Computed values

[DFT-HSE06] alpha-aluminum(III) oxide in R-3c, Al-site Be, q = +3, Be displaced from the lattice site after relaxation: 4th shortest Be···O contact distance among O atoms adjacent to Be or to its initial position = 1.71 Å, longitudinal spring constant between beryllium and its 4th nearest oxygen atom among the neighbors of its relaxed and initial positions = 4.5 eV/Å², 5th shortest Be···O contact distance among O atoms adjacent to Be or to its initial position = 2.42 Å, longitudinal spring constant between beryllium and its 5th nearest oxygen atom among the neighbors of its relaxed and initial positions = 1.2 eV/Å², 6th shortest Be···O contact distance among O atoms adjacent to Be or to its initial position = 2.51 Å, longitudinal spring constant between beryllium and its 6th nearest oxygen atom among the neighbors of its relaxed and initial positions = 1.0 eV/Å²